Computed values

Formula & Case & Method & Remark & Average effective coordination number of La & Mean lanthanum bond length ⟨d⟩ [Å] & Mean Bader charge qB of lanthanum [e] & La–La NN distance [Å] & Smallest separation between lanthanum and a vacant oxygen site [Å] & Mean Δ(bond vector) far from dopants [Å] \\
\hline
vacuum-separated HfO₂ (101) slab containing 6 cation planes and constructed from the tetragonal structure (space group P42/nmc) & indexed on a 3.6 × 3.6 × 5.2 Å cell, 1×2 cell, bare, doped with 2 La for Hf and 1 O vacancy per 89 Å² cell, dopants in the outermost cation layer & r²SCAN+rVV10 & not checked against measurements; the doped film is only metastable & 6.85 & 2.452 & 2.17 & 7.13 & 4.14 & 0.15 \\